First-principles data

Li2HgCl4 (Cmmm) | r2SCAN+rVV10 | effective mass of electrons 0.44 m0
hexagonal Cd(OH)F (P63mc, #186) | r2SCAN+rVV10 | effective mass of electrons 0.39 m0
triclinic Sc4Sn3O12 (P-1, #2), carriers: electrons | HSE06 with spin-orbit coupling where it matters, over all directions | effective mass of electrons 0.47 m0
Zn2GeO4 (P4122) | r2SCAN+rVV10 | effective mass of electrons 0.27 m0
Li6MgTe4 (R-3m) | r2SCAN+rVV10 | effective mass of electrons 0.61 m0
monoclinic Mg9Zn2O10(OH)F (P21/m, #11) | r2SCAN+rVV10, without spin-orbit coupling, over all directions | effective mass of electrons 0.39 m0
scheelite-type YAsO4 (I41/a) | r2SCAN, without spin-orbit coupling, over all directions | effective mass of electrons 0.53 m0
tetragonal SnGe2O6 (P42/mnm, #136) | DFT-r2SCAN | effective mass of electrons 0.25 m0
orthorhombic BeSiN2 (Pca21, #29) | DFT-r2SCAN | effective mass of electrons 0.45 m0
tetragonal Zn16PbSn7Si8P32 (P-4, #81) | r2SCAN, without spin-orbit coupling, over all directions | effective mass of electrons 0.35 m0
orthorhombic Ga2S3 (Imm2, #44) | r2SCAN+rVV10, without spin-orbit coupling, over all directions | effective mass of electrons 0.49 m0
trigonal Al2Ge3O9 (P321, #150), carriers: electrons | HSE06 with spin-orbit coupling where it matters, over all directions | effective mass of electrons 0.49 m0
4H-SiC (P63mc) | r2SCAN+rVV10 | effective mass of electrons 0.36 m0 [experiment: electron mass = 0.36 m_e (4H, conductivity)]
monoclinic Be2GaPN4 (Pc, #7) | HSE06 with spin-orbit coupling where it matters, over all directions | effective mass of electrons 0.65 m0
tetragonal SiS2 | r2SCAN+rVV10, without spin-orbit coupling, over all directions | effective mass of electrons 0.49 m0
hexagonal Y2Ge3O9 (P63/m, #176), carriers: electrons | HSE06 with spin-orbit coupling where it matters, over all directions | effective mass of electrons 0.46 m0